With GGA-PBEsol, we obtain for the band of the W-F stretch of F bonded to W (one mode per cell) at the reacting site before the step WF5* → WF4* + F* (earlier: WF6 dissociates at its bond to F) on bare Mo(110) (1.1 nm² cell) (remark: not checked against measurements) an IIR per cell (E ⊥ surface) of 110 km/mol.

Calculations on the band of the Si-H stretch of SiH2 bonded to two Si (the lower in wavenumber of 2 such; one mode per cell) at the reacting site before the step H* + H* → H2(g) (with both atoms from the first of two neighbouring top atoms that aren't dimerised (SiH-H and GeH-H); each site atom also has an outer H) on (2×1) phase of H-covered Si(001) (simulation cell of 2.4 nm²) with r²SCAN+rVV10 (remark: not checked against measurements) yield an IIR per cell (E ⊥ surface) of 4.3 km/mol.

Calculations on the band of the O-H stretch of hydrogen-bonded OH bonded to Si (the lower in wavenumber of 2 such; one mode per cell) at the reacting site after the step O-Hf(C5H5)(NMe2)2* → O-HfH(C5H5)(NMe2)* + MeN=CH2 (earlier: HfCp(NMe2)3 binds at O-H and loses NMe2 as HNMe2) on α-cristobalite SiO2(101) with 4.9 single silanols per nm² (1.6 nm² cell) with GGA-PBEsol (remark: not checked against measurements; the product may have lower forms) yield an IIR per cell (E ⊥ surface) of 19 km/mol.

With rev-vdW-DF2, we obtain for the band of the antisymmetric deformation of CH3 bonded to N (4 modes per cell) at the reacting site after the step SiMe3(NMe2) → SiMe3* + NMe2* on clean β-Si₃N₄(0001) surface (simulation cell of 1.5 nm²) (remark: not checked against measurements; the product may have lower forms) an IIR per cell (E ⊥ surface) of 16 km/mol.

With rev-vdW-DF2, we obtain for the band of the O-H stretch of hydrogen-bonded OH bonded to Si (one mode per cell) at the reacting site after the step O-SiH3* + H2O → O-SiH2(OH)* + H2 (earlier: SiH3(NiPr2) binds at O-H and loses NiPr2 as HNiPr2) on amorphous InGaZnO4 with 6.9 OH per nm² (1.2 nm² cell) (remark: not checked against measurements; one small patch, and a learned potential made the glass; the product may have lower forms) an IIR per cell (E ⊥ surface) of 25 km/mol.

With GGA-PBEsol, we obtain for the band of the Mo-O stretch of O bonded to Mo (one mode per cell) at the reacting site before the step MoO2Cl* → MoO2* + Cl* (earlier: MoO2Cl2 dissociates at its bond to Cl) on anatase TiO₂(101), bare (simulation cell of 1.2 nm²) (remark: not checked against measurements) an IIR per cell (E ⊥ surface) of 50 km/mol.

Calculations on the band of the Si-S stretch of S bonded to Ge and Si (one mode per cell) at the reacting site after the step S-H* + SiMe3(NMe2) → S-SiMe3* + HNMe2 on Ge(100)-(2×1), with one SH and one H on each dimer, and every SH on the same side of the row (1.3 nm² cell) with rev-vdW-DF2 (remark: not checked against measurements; the product may have lower forms) yield an IIR per cell (E ⊥ surface) of 23 km/mol.

With r²SCAN+rVV10, we obtain for the band of the skeletal bend at C bonded to two C and four Ru (mixed with the antisymmetric Ru-C stretch of C bonded to two C and four Ru; antisymmetric Ru-C stretch of CH bonded to two C and two Ru; one mode per cell) at the reacting site after the step RuCp2 → C10H9Ru* + H* (RuCp2 dissociates at a C-H bond of a ring) on bare (0001)-oriented Ru (simulation cell of 1.0 nm²) (remark: not checked against measurements; the product may have lower forms) an IIR per cell (E ⊥ surface) of 3.6 km/mol.

Calculations on the band of the antisymmetric W-O stretch of O bonded to Mo and two W (one mode per cell) at the reacting site before the step MoO2Cl* → MoO2* + Cl* (earlier: MoO2Cl2 dissociates at its bond to Cl) on bare (110)-oriented W (simulation cell of 1.1 nm²) with rev-vdW-DF2 (remark: not checked against measurements; other bonds also changed, which the equation doesn't show) yield an IIR per cell (E ⊥ surface) of 0.9 km/mol.

Calculations on the band of the W-O stretch of O bonded to Mo and W (mixed with the Mo-O stretch of O bonded to Mo and W; Mo-Cl stretch of Cl bonded to Mo; one mode per cell) at the reacting site after the step MoO2Cl2 → MoO2Cl* + Cl* on pristine m-WO₃(001) surface (simulation cell of 1.1 nm²) with GGA-PBEsol (remark: not checked against measurements; the product may have lower forms; less sure, as it couples to atoms that were held) yield an IIR per cell (E ⊥ surface) of 26 km/mol.

With rev-vdW-DF2, we obtain for the band of the S-C stretch of CH2 bonded to C and S (one mode per cell) at the reacting site after the step OH* + EtSH → SEt* + H2O on hydroxylated (1̄11)-oriented monoclinic HfO₂ surface with 2.3 × 10¹⁴ terminal and 2.3 × 10¹⁴ bridging OH per cm² (simulation cell of 1.3 nm²) (remark: not checked against measurements; the product may have lower forms) an IIR per cell (E ⊥ surface) of 0.0 km/mol.

Calculations on the band of the Si-N stretch of NH2 bonded to Si (2 modes per cell) on amorphous Si₂N₂O with surface NH₂ (1.7 nm⁻²), OH (3.4 nm⁻²) and NH (3.4 nm⁻²) (simulation cell of 1.2 nm²) with GGA-PBEsol (remark: not checked against measurements; one small patch, and a learned potential made the glass; rough, from few k-points) yield an IR intensity per cell summed over both in-plane directions of 450 km/mol.

Calculations on the band of the O-H stretch of OH bonded to three Al (one mode per cell) at the reacting site after the step O-H* + HfCl4 → O-HfCl3* + HCl on hydroxylated (11̄02) surface of α-Al₂O₃ at OH coverages of 4.1 nm⁻² (terminal) and 4.1 nm⁻² (bridging) (simulation cell of 1.2 nm²) with GGA-PBEsol (remark: not checked against measurements; the product may have lower forms) yield an IIR per cell (E ⊥ surface) of 9.4 km/mol.

Calculations on the band of the antisymmetric C-H stretch of CH3 bonded to C (4 modes per cell) at the reacting site after the step ZnEt* → Zn* + Et* (earlier: ZnEt2 dissociates at its bond to Et) on bare Ir(111) (1.0 nm² cell) with GGA-PBEsol (remark: not checked against measurements; the product may have lower forms) yield an IIR per cell (E ⊥ surface) of 30 km/mol.

Calculations on the band of the Mo-O stretch of O bonded to Mo and Ti (mixed with the Ti-O stretch of O bonded to Mo and Ti; the lower in wavenumber of 2 such; one mode per cell) at the reacting site after the step MoO2Cl2 → MoO2Cl* + Cl* on TiN(100) (bare) (simulation cell of 1.2 nm²) with GGA-PBEsol (remark: not checked against measurements; the product may have lower forms) yield an IIR per cell (E ⊥ surface) of 9.4 km/mol.

With HSE06-D3(BJ), we obtain for the band of the O-H stretch of hydrogen-bonded OH bonded to two Zr (4 modes per cell) on hydroxylated m-ZrO₂(001) with 7.5 bridging OH/nm² (simulation cell of 1.1 nm²) (remark: not checked against measurements) an IIR per cell (E ⊥ surface) of 27 km/mol.

Calculations on the band of the antisymmetric Rh-O stretch of O bonded to C and three Rh (mixed with the skeletal bend at Rh bonded to O and 9 Rh; the higher in wavenumber of 2 such; one mode per cell) at the reacting site before the step OMe* + H* → MeOH (earlier: MeOH dissociates at a bond to H) on bare (111)-oriented Rh (simulation cell of 1.0 nm²) with r²SCAN+rVV10 (remark: not checked against measurements) yield an IIR per cell (E ⊥ surface) of 0.2 km/mol.

Calculations on the band of the Sn-O stretch of O bonded to Mo and two Sn (3 modes per cell) at the reacting site after the step MoO2Cl2 → MoO2Cl* + Cl* on bare rutile SnO2(110) (1.3 nm² cell) with GGA-PBEsol (remark: not checked against measurements; the product may have lower forms; less sure, as it couples to atoms that were held) yield an IIR per cell (E ⊥ surface) of 22 km/mol.

Calculations on the band of the O-H stretch of weakly hydrogen-bonded OH bonded to three La (one mode per cell) at the reacting site after the step O-H* + SiMe3(NMe2) → O-SiMe3* + HNMe2 on hydroxylated hexagonal La2O3(0001), with 10.0 OH per nm² (1.2 nm² cell) with GGA-PBEsol (remark: not checked against measurements; one of several forms of this termination; the product may have lower forms) yield an IIR per cell (E ⊥ surface) of 38 km/mol.